Within MACE-MPA-0 (machine-learned potential), MnCoRhSn (Pmmm) is found to have a lowest zone-centre optic mode frequency (negative when imaginary) of 118.9 cm^-1. Within N12, Sc4SbTe4 (C2/m) (-3% uniaxial strain along [001], other dimensions held) is found to have a theoretical band-gap energy of 0.00 eV. Within r²SCAN, gamma AlTi (uniaxial [001] strain of -2%) is found to have a density of states within about 0.2 eV of the Fermi energy of 0.807 states/eV per atom, an average vF of 4.046 10⁵ m/s, a ΔE vs. the undeformed cell of 2.506 meV per atom and a uniaxial stress (tension positive) of -2.438 GPa. Within r²SCAN, rhombohedral Zn3Be2Se5 (No. 160) is found to have a lowest zone-centre optic mode frequency (negative when imaginary) of 43.00 cm^-1, a mean electronic dielectric constant ε∞ of 6.002, a directionally averaged long-wavelength refractive index of 2.450 and a linear birefringence (e-ray index minus o-ray index) of 0.029. tetragonal PbZnAg2Te4 (No. 121) (at p = 1 GPa) was studied in HISS, where its volume equals 32.0 A^3/atom. Within r²SCAN, orthorhombic Al2GaScN4 (No. 65) (-1% equibiaxial strain in (100)) is found to have a ΔE vs. the undeformed cell of 3.669 meV per atom and an avg. in-plane stress (+ = tension) of -6.037 GPa. MgSnO3 (Pm-3m) was studied in PBEsol+D3, where its theoretical band-gap energy equals 0.85 eV. Experiment gives MgSnO3 (phase not stated) an optical gap of 3.38 eV (film, direct allowed, spray-deposited from 1:1 Mg:Sn solution, annealed at 500 C, Tauc plot). B2 MnNi (uniaxial [110] strain of +1.6%) was studied in HSE, where its theoretical band-gap energy equals 0.00 eV. In the lab, unstrained MnNi (L1_0, P4/mmm) shows a band gap of 0 eV (a metal, no gap). Within PET-OMAD-S (machine-learned potential), orthorhombic Zn3Mg2S5 (No. 44) is found to have a volume of 20.5 A^3/atom. tetragonal ScBa2AsS5O (No. 107) was studied in r²SCAN, where its enthalpy of formation equals -1.61 eV/atom. rhombohedral Ga2Mg3O6 (No. 160) (in the unit cell of Mg3In2O6) was studied in HSE, where its theoretical band-gap energy equals 3.03 eV. cubic NbRb3Se4 (No. 217) was studied in r²SCAN, where its theoretical band-gap energy equals 2.13 eV.